Formula & Symmetry & Case & Method & Remark & Result \\
\hline
Co1 Pd2 Si4 Ti2 & P-3m1 & - & DFT (PBEsol) & - & ΔH$_f$ -0.51 eV/atom \\
Al1 Pt1 V1 & P6$_3$/mmc & spin-polarized, FM & PBEsol+SOC & doubtful & net magnetization 0.06 μB per atom \\